Ru at the Σ9 symmetric tilt boundary with GB plane (221) and tilt axis [1-10] in bcc Mo, site of lowest segregation energy, one solute atom per 0.89 nm²
functional: r²SCAN
shortest Ru-Mo distance from the solute: 2.40 Å
Bader charge of the Ru solute: -0.98 e
Voronoi volume of the Ru solute: 14.6 Å³